{"compound": "Ca2AlBiO6", "space_group": "R3", "method": "WC", "calculated minimum direct band gap [eV]": 2.205}
{"compound": "Cl6PtS2", "space_group": "P-1", "system": "at 2 GPa", "method": "HSE06+D3(BJ)", "calculated minimum direct band gap [eV]": 3.078}
{"compound": "Al2BIn3Sb6", "space_group": "Pmm2", "method": "r²SCAN", "remark": "doubtful: the gap is so narrow that the bands may be crossed or inverted", "calculated minimum direct band gap [eV]": 0.115}
{"compound": "CdCsLiO2", "space_group": "P3m1", "method": "optB86b-vdW", "calculated minimum direct band gap [eV]": 1.423}